DFT results

At the transition-state theory on optB88-vdW//r²SCAN+rVV10 level, the reaction MoO2Cl2 → MoO2Cl* + Cl* at a full inhibitor layer of aniline (bound by aniline → aniline*; 1.3 per nm²), less one molecule per cell, on bare Ir(111) (1.59 nm² cell, gas at 10 Pa) (remark: not checked against measurements; an unconfirmed saddle; with estimated vibrations) shows an E_a(from adsorbed state, 400 °C) in the Arrhenius rate law of 0.53 eV, a log k (base 10, k in s⁻¹) for the surface reaction from the adsorbed state at 400 °C of 9.2, a log10 of the reverse rate constant in s⁻¹ at 400 °C of 7.9 and a log10 of the forward turnover frequency in s⁻¹ at 400 °C, neglecting the reverse reaction of 4.2.